{"formula": "Ba2VSe4", "sg": "P21/m", "xc": "hybrid DFT (HSE06)", "theoretical least direct gap [eV]": 1.33}
{"formula": "BaYFe4O7 (barium yttrium iron oxide)", "sg": "C2", "xc": "r2SCAN+U shifted to the HSE06 gap", "refractive index at 589 nm (nearly perpendicular to the bc plane)": 2.17, "refractive index at 589 nm (along b)": 2.17, "refractive index at 589 nm (at 6° from c)": 3.85}